{"formula": "bare W(110) versus amorphous Si3N4 with 4.3 NH2 and 4.3 NH per nm²", "case": "initial uptake of Mo(CO)6 after the inhibitor 2,2,6,6-tetramethyl-3,5-heptanedione (enol) (100 Pa; a layer with a one-molecule gap in each cell wherever it stays), precursor at 10 Pa", "xc": "transition-state theory on rev-vdW-DF2//r2SCAN+rVV10 (no better than guessing on published processes)", "remark": "this method missed its lab check on sticking probabilities; first steps on ideal surfaces, not a film's selectivity; one patch of a glass that a learned potential made; the slab has a lower form; this approach missed its lab check on selectivity; uptake on W(110) may be too high", "log10 of the uptake rate on W(110) over that on Si3N4 (150 °C)": 13.2, "log10 of the uptake rate on W(110) over that on Si3N4 (250 °C)": 11.5, "log10 of the uptake rate on W(110) over that on Si3N4 (350 °C)": 10.3}